Simulation summary

r2SCAN+rVV10 run on CH2F2/fluorinated α-Al2O3(0001) (15.3 bridging F nm⁻²), molecularly adsorbed at 0.73 per nm² finished: minimum non-bonding separation of adsorbate F from surface Al = 3.29 Å, maximum adsorption-induced C–F bond length change = 0.005 Å, maximum adsorption-induced C–H bond length change = 0.000 Å